Calculated properties

## Hf2PtSr3O9 (space group P2_1/c)
r2SCAN results
E_f: -3.02 eV atom⁻¹

## WTi3C4 (space group P6_3/mmc)
r2SCAN results
E_f: -0.79 eV atom⁻¹

## BeAl2SiN4 (space group Pc)
r2SCAN results
E_f: -1.50 eV atom⁻¹

## Mo3Mg2O8 (space group P6_3mc)
r2SCAN+U+rVV10 results
E_f: -2.30 eV atom⁻¹

## Ta3BiO9 (space group Pnma)
r2SCAN results
E_f: -2.77 eV atom⁻¹

## CdGe11Se12 (space group Pmc2_1)
r2SCAN+rVV10 results
E_f: -0.25 eV atom⁻¹

## Pt2NiO6 (space group Pnnm), no spin
r2SCAN results
E_f: -0.69 eV atom⁻¹

## Ca4MgPt3 (space group I4/mcm)
r2SCAN results
E_f: -0.88 eV atom⁻¹

## AlScTe3 (space group Cmc2_1)
r2SCAN results
E_f: -1.00 eV atom⁻¹

## Al5AgTe8 (space group P-42m)
r2SCAN+rVV10 results
E_f: -0.48 eV atom⁻¹

## CoAsTe (space group P2_13)
r2SCAN+rVV10 results
E_f: -0.23 eV atom⁻¹

## HfTi2O6 (space group C2/m)
r2SCAN+rVV10 results
E_f: -3.50 eV atom⁻¹